Simulation summary

compound; space group; case; theory; result
FeB-type manganese monoboride; Pnma; +1.5% biaxial strain in the (010) plane, other dimensions held; PBEsol+DMFT; "largest long-lived d-shell local moment in the paramagnetic state 1.367 Bohr magnetons; maximum instantaneous local moment of a d shell 2.314 Bohr magnetons; m*/m_band 3.208"
tetragonal Co6MgScTi4; I4/mmm; at 15 GPa; PBEsol+DMFT; "largest long-lived d-shell local moment in the paramagnetic state 0.275 Bohr magnetons; maximum instantaneous local moment of a d shell 1.618 Bohr magnetons; m*/m_band 1.374"
cubic FeLiNbSn; F-43m; -; PBEsol+DMFT; "largest long-lived d-shell local moment in the paramagnetic state 0.008 Bohr magnetons; maximum instantaneous local moment of a d shell 1.741 Bohr magnetons"
orthorhombic HfNi4Sb4Ti2; Ama2; -; PBEsol+DMFT; "largest long-lived d-shell local moment in the paramagnetic state 0.037 Bohr magnetons; maximum instantaneous local moment of a d shell 1.629 Bohr magnetons"
orthorhombic Al6Co5Pt; Cmmm; at 4 GPa; PBEsol+DMFT; "largest long-lived d-shell local moment in the paramagnetic state 0.306 Bohr magnetons; maximum instantaneous local moment of a d shell 1.342 Bohr magnetons; m*/m_band 1.569"
rhombohedral Co4Ga3Mg; R-3m; -; PBEsol+DMFT; "largest long-lived d-shell local moment in the paramagnetic state 0.119 Bohr magnetons; maximum instantaneous local moment of a d shell 1.370 Bohr magnetons; m*/m_band 1.462"
tetragonal FePt2Zn; P4/mmm; +1.2% biaxial strain in the (001) plane; PBEsol+DMFT; "largest long-lived d-shell local moment in the paramagnetic state 2.753 Bohr magnetons; maximum instantaneous local moment of a d shell 2.922 Bohr magnetons"
tetragonal BCoIr2Mg; P4/mmm; -; PBEsol+DMFT; "largest long-lived d-shell local moment in the paramagnetic state 0.842 Bohr magnetons; maximum instantaneous local moment of a d shell 1.566 Bohr magnetons; m*/m_band 1.933"